When tetragonal SrTiO3(001) with TiO2 termination, initially bare, after exchange of 7.4 O/nm², each for 2 Cl (surface area of 1.21 nm² per cell) is calculated with r2SCAN+rVV10 (remark: a rebuilt layer, which a real surface needn't reach; from a provisional projection), the mean Cl-Sr ICOHP for added Cl bonded to 1 Sr and 1 Ti is -0.79 eV, the mean Cl-Sr bond order ICOBI for added Cl bonded to 1 Sr and 1 Ti is 0.10, the mean ICOHP(Cl–Ti) for added Cl with 1 Sr and 1 Ti neighbours is -3.80 eV and the mean Cl-Ti bond order ICOBI for added Cl bonded to 1 Sr and 1 Ti is 0.73.